First-principles data

Q: What does rev-vdW-DF2//r2SCAN+rVV10 give for the reaction Sc(C2H5)2* + F* + Zn(C2H5)2(g) → Sc(C2H5)3* + ZnF(C2H5)(g) at a top Sc atom (originally bonded to 5 F) on five-coordinate site of ScF3(100) (simulation cell with a 1.62 nm² cross-section parallel to the surface) (remark: not checked against measurements; includes a rearrangement of the surface)?
A: The reaction energy for uptake of the ligand is 1.91 eV.

Task: estimate the HSE06-D3(BJ)//r2SCAN+rVV10 result for the reaction HfCl3* + F* + SiCl4(g) → HfCl4* + SiFCl3(g) at a top Hf atom (originally bonded to 6 F) on (-111) facet of HfF4 (simulation cell with a 1.78 nm² cross-section parallel to the surface) (remark: not checked against measurements; a state may be metastable).
Answer: reaction energy for uptake of the ligand 0.31 eV

Task: estimate the ωB97M-V//r2SCAN+rVV10 result for the reaction Zr* + F* + HNMe2(g) → Zr(NMe2)* + HF(g) at a top Zr atom (originally bonded to 6 F) on amorphous ZrF4 (simulation cell with a 1.39 nm² cross-section parallel to the surface) (remark: not checked against measurements; one site of one small amorphous model).
Answer: reaction energy for uptake of the ligand 0.75 eV

Q: What does RPBE//r2SCAN+rVV10 give for the reaction Zr(CH3)* + F* + CH4(g) → Zr(CH3)2* + HF(g) at a top Zr atom (originally bonded to 6 F; already out on the surface, 6.4 Å from its lattice site) on fluorinated (-111) surface of monoclinic ZrO2 with 18.0 F atoms per nm² (rebuilt surface geometry, in-plane cell area 1.33 nm²) (remark: not checked against measurements; includes a rearrangement of the surface; the surface has many rebuilt forms, and lower ones may exist; the surface is metastable, as it has a lower form)?
A: The reaction energy for uptake of the ligand is 1.70 eV.